fluorinated α-Al2O3(1-102), with 8.2 terminal F and 8.2 bridging F per nm², surface Al atom (bonded to 5 O and F; 3.2 Å below the surface's top heavy atom; one of 10 alike)
functional: PBEsol ΔSCF on r2SCAN+rVV10 geometries
remark: its lab check passed, but had no case like this; the surface is metastable, as it has a lower form; its calibration, in a metal, may not carry over
core-level Al 2p3/2 binding energy (from the vacuum level, calibrated to one measured line): 84.14 eV